freestanding (100)-oriented film of θ-phase Al2O3 (C2/m, 6 cation layers thick), indexed on a 11.8 × 2.9 × 5.6 Å cell, 2×1 cell, with 2 HCl taken up on each face per 33 Å² cell by r²SCAN+rVV10 (remark: not checked against measurements) -> effective CN in cation plane 1, numbered from the surface inward and averaged over both faces 4.5, effective CN in cation plane 2, numbered from the surface inward and averaged over both faces 4.9, effective CN in cation plane 3, numbered from the surface inward and averaged over both faces 4.9
gaseous In(SiMe3)Cl2, name: dichloro(trimethylsilyl)indium by ωB97X-D3(BJ) -> Hirshfeld atomic charge of In 0.47 e, Hirshfeld charge on the trimethylsilyl ligand 0.13 e, q_Hirshfeld per Cl atom -0.30 e